| compound | space group | functional | average Bader charge of Rb [e] | average Bader charge of Ag [e] | average Bader charge of Pu [e] | average Bader charge of O [e] |
|---|---|---|---|---|---|---|
| Rb4AgPu3O12 | I4/m | r2SCAN+U | 0.86 | 0.79 | 2.70 | -1.03 |